First-principles data

compound; symmetry; case; method; remark; result
RhSi; Pnma; P trapped at a vacancy of Si, P next to 6 Rh and 2 Si; PBEsol on rescaled r2SCAN geometries; "not checked against measurements; the lowest interstitial has a host atom off its site, which may take a high barrier to reach; in the undisturbed crystal it would dissolve less, bind to vacancies more strongly and perhaps move faster"; "binding energy of interstitial phosphorus to the vacancy excluding ZPE (positive for attraction) 5.71 eV; vacancy trap binding energy for the phosphorus interstitial (attraction positive, r2SCAN ZPVE included) 5.71 eV"
CoSi2 (cobalt disilicide); Fm-3m; V_Si–P complex, P with 4 Co and 6 Si neighbors; DFT-r2SCAN; not checked against measurements; "binding energy of interstitial phosphorus to the vacancy excluding ZPE (positive for attraction) 3.51 eV; Eb of interstitial P to the vacancy (with ZPE, Eb > 0 for attraction) 3.51 eV"